DFT results

When a surface Al atom (bonded to 6 Ru and 3 Al, and to Ti of the adsorbate; 0.1 Å below the adsorbate-free surface's top heavy atom; one of 2 alike) beside reacted TiCl4 (split into Cl3Ti (on Al and Ru) and Cl (on Al and Ru)) on pristine RuAl (110) facet (adsorbate coverage of 1.00 per nm²) is calculated with PBEsol ΔSCF on r²SCAN+rVV10 geometries (remark: its lab check passed, but had no case like this; other products may be lower), the core-level Al 2p3/2 binding-energy shift (relative to the substrate's own line) is 0.28 eV.

We ran r²SCAN+rVV10 with PBEsol's Born charges and ε∞ on Ca-doped rutile TiO2 with 1 Ca replacing Ti and 2 interstitial H per 8 formula units (lowest-energy configuration found, relaxed at zero stress, space group Cm, ideal rutile axes a ≤ b, single domain, clamped, 0 K) (remark: this method missed its lab check; undoped rutile TiO2 comes out much too soft) and found that its permittivity between fields of ±1 MV/cm (along b) is 71.2, its polarization induced by 1 MV/cm (along b, in the stiffer sense) is 5.86 μC/cm², its energy density stored at 1 MV/cm (along b, in the stiffer sense) is 2.86 J/cm³, its polarization induced by 1 MV/cm (along b, in the softer sense) is 6.57 μC/cm² and its energy density stored at 1 MV/cm (along b, in the softer sense) is 3.33 J/cm³.

When polar orthorhombic ZrO2 (space group 29) with a cation-site Ge fraction of 6.25% (one Zr30Ge2O64 quasi-random supercell as a single-domain (001) film, equibiaxial strain of 0%, Voigt axes set with 1 on the long axis and 3 on the polarization vector counted from the fluorite structure) is calculated with GGA-PBEsol (remark: not checked against measurements), the elastic constant C44 is 76 GPa, the elastic constant C55 is 61 GPa and the elastic constant C66 is 99 GPa.

When the reaction Ru(EtCp)2 → C14H17Ru* + H* (by C-H scission; Ru(EtCp)2 = bis(ethylcyclopentadienyl)ruthenium) at a full inhibitor layer of benzaldehyde (bound by benzaldehyde → C7H5O* + ½ H2; 2.5 per nm²) on clean Ru(0001) surface (1.57 nm² slab cell, gas phase at 10 Pa) is calculated with transition-state theory on optB88-vdW//r²SCAN+rVV10 (remark: not checked against measurements; the inhibitors move aside, over an unknown barrier; with estimated vibrations), the Arrhenius activation energy of the reaction from the adsorbed state (250 °C) is 1.90 eV, the log10 of the rate constant of the reaction from the adsorbed state in s⁻¹ (250 °C) is -5.5, the log10 of the reverse rate constant in s⁻¹ (250 °C) is 11.2 and the log10 of the reaction probability per collision (250 °C) is -13.2.

When the gas-phase ion-pair formation e⁻ + CHFClI → CHClI⁺ + F⁻ + e⁻ is calculated with B2GP-PLYP-D3(BJ)//ωB97X-D3(BJ) (remark: not checked against measurements), the thermochemical threshold energy at 0 K is 9.03 eV.

When the SiH4* + Cl* -> SiH3* + HCl* step on the Si-terminated TaSi2(10-12) slab is calculated with optB88-vdW//rev-vdW-DF2 (remark: the same calculation in rev-vdW-DF2 missed its lab check; only an estimate, as no saddle converged), the activation barrier from the separately adsorbed reactants is 1.66 eV.

We ran PBE0-D3(BJ)//ωB97X-D3(BJ) on cleavage of the TaCl2(OH)–Cl bond in gas-phase TaCl3(OH) (remark: not checked against measurements; a ground state's spin is unsure) and found that its bond dissociation energy at 0 K is 4.35 eV.

When a surface O atom (bonded to 3 Al, and to Zn of the adsorbate; 0.1 Å below the adsorbate-free surface's top heavy atom; one of 2 alike) beside reacted ZnMe2 (split into CH3Zn (on O) and CH3 (on Al)) on bare (0001) surface of α-Al2O3 (adsorbate coverage of 0.73 per nm²) is calculated with r²SCAN ΔSCF on r²SCAN+rVV10 geometries (remark: its lab check passed, but had no case like this; other products may be lower), the core-level O 1s binding energy (from the vacuum level of the adsorbate-free surface, calibrated to one measured line) is 535.41 eV, the core-level O 1s binding-energy shift (relative to the substrate's own line) is 0.08 eV, the initial-state part of the O 1s shift (relative to the substrate's own line) is 0.02 eV and the final-state (screening) part of the O 1s shift (relative to the substrate's own line) is 0.06 eV.

We ran RPBE//r²SCAN+rVV10 on the reaction PH3(g) → PH2* + H* (dissociative adsorption) at two atoms of one trimer (bare As and bare As) on clean GaAs (111)B substrate with the (2×2) surface structure (cell cross-section 1.66 nm² parallel to the surface) (remark: not checked against measurements) and found that its adsorption energy before reaction (negative if bound) is 0.19 eV and its reaction energy (from the separated reactants to the product) is 0.53 eV.

We ran RPBE on r²SCAN geometries on substitutional Al on the Ta site in amorphous Ta2N (averaged over the different sites) (remark: not checked against measurements; a learned potential made the glass) and found that its substitution energy (against bulk Al and bulk Ta) is 0.53 eV.

When an O atom (of a hydroxyl; neighbours Ga at 1.91 Å (which has 4 O), In at 2.22 Å (6 O), In at 2.27 Å (6 O); H at 0.994 Å; 0.99 Å from the defect) at interstitial H (charge +1; as a hydroxyl; nearest metals Ga at 2.3 Å, In at 2.6 Å, In at 2.8 Å, In at 3.0 Å and In at 3.0 Å) in amorphous In-Ga oxide (In:Ga = 3:1) (1 eV broadening, energy scale calibrated to ZnO's measured peak) is calculated with LAK with a full core hole on r²SCAN geometries (remark: not checked against measurements; a learned potential made the glass), the peak cross-section of the O K-edge absorption (1st of 2 peaks) is 1.11 Mb and the peak cross-section of the O K-edge absorption (2nd of 2 peaks) is 1.52 Mb.

We ran r²SCAN+rVV10 on the reaction C2H5S* + H2 → EtSH + H* at a full inhibitor layer of ethanethiol (bound by EtSH → C2H5S* + ½ H2; 5.9 per nm²) on clean Mo(110) surface (cell footprint 1.54 nm²) (remark: this method missed its lab check on layers' densities and losses) and found that its reaction energy (from the separated reactants to the adsorbed products) is 0.75 eV, its reaction energy (from the separated reactants to the separated products) is 1.58 eV and its desorption energy of the gaseous product is 0.83 eV.

When CH2NH* → CH2* + NH* on Si-terminated tetragonal WSi2(112) is calculated with r²SCAN+rVV10//rev-vdW-DF2 (remark: the same calculation in rev-vdW-DF2 missed its lab check), the activation barrier from the adsorbed reactant is 1.47 eV and the energy of the transition state relative to the gas-phase reactant is -0.61 eV.

When interstitial H in amorphous In-Zn oxide (In:Zn = 1:2) (156-atom sample no. 3, Fermi level at the conduction band minimum, against ½H2) is calculated with HSE06 (relaxed in HSE06) (remark: a learned potential made the glass; the activation energy is too high, to judge by measurements), the lowest formation energy plus long-range migration barrier (charge +1) is 0.10 eV.

When the reaction CH3* + H* → CH4(g) (recombinative desorption) at the two atoms of one dimer (Si-CH3 and Si-H) on 2×1-reconstructed Si(001), otherwise H-terminated (cell cross-section 2.36 nm² parallel to the surface) is calculated with RPBE//r²SCAN+rVV10 (remark: r2SCAN+rVV10 missed its lab check on barriers), the activation barrier is 2.78 eV and the reverse barrier (from the adsorbed products) is 1.24 eV.

We ran transition-state theory on optB88-vdW//r²SCAN+rVV10 on the reaction F* + aniline → NHPh* + HF on a-SiO2 (F coverage: 4.1 nm⁻²) (1.45 nm² slab cell, gas phase at 10 Pa) (remark: not checked against measurements; one patch of a glass that a learned potential made; the slab has a lower form) and found that its Arrhenius activation energy of desorption of the gaseous product (250 °C) is 0.28 eV and its log10 of the rate constant of desorption of the gaseous product in s⁻¹ (250 °C) is 12.3.